Computed values

## TiNbNi₂ [#123]
r²SCAN results
R(450 nm): 48 %
R(550 nm): 45 %
R(633 nm): 52 %
R(650 nm): 55 %

## K₂AgPbCl₅ [#36]
r2SCAN+rVV10 results
average Bader volume of K: 20.9 Å^3
average Bader volume of Ag: 22.6 Å^3
average Bader volume of Pb: 24.0 Å^3
average Bader volume of Cl: 31.7 Å^3

## CsHgPaCl₆ [#163]
r2SCAN+rVV10 results
enthalpy of formation: -1.96 eV/atom

## C₂₆H₂₉NO₆ [#1]
HSE06 results
computed min. direct gap: 4.60 eV
computed Eg^SOC: 4.60 eV

## K₃Cr₂VSe₆ [#12]
r²SCAN results
Cr local moment: 3.01 μB
V local moment: 1.89 μB

## Rb₂PaSb₂S₆ [#12]
r2SCAN+rVV10 results
net magnetic moment μ: 0.09 Bohr magnetons per atom

## Mn3Sc3Se8 [R-3m]
r²SCAN results
average Bader volume of Mn: 14.3 Å^3
average Bader volume of Sc: 10.7 Å^3
average Bader volume of Se: 32.6 Å^3

## Cu₄Au₄Ge [#139]
r²SCAN results
shear modulus μ: 21.4 GPa
Young's modulus: 61.2 GPa
Poisson's coefficient ν: 0.43
mass density: 13.7 g/cm^3
bulk modulus −V(∂P/∂V): 140 GPa
Ranganathan–Ostoja-Starzewski anisotropy index: 0.74